Computed values

ωB97M-V//PBE0-D3(BJ) gives the gas-phase reaction Y(NMe2)3 + NH3 → Y(NH2)(NMe2)2 + HNMe2 (remark: not checked against measurements; the saddle lies below the separated products; the reactants first form a complex; the barrier from the reactants' complex may be much higher) a Gibbs free energy of activation at 298 K and 1 bar (one step, relative to separated reactants) of -13 kJ mol⁻¹ and a Gibbs free energy of activation at 500 K and 1 bar (one step, relative to separated reactants) of 17 kJ mol⁻¹.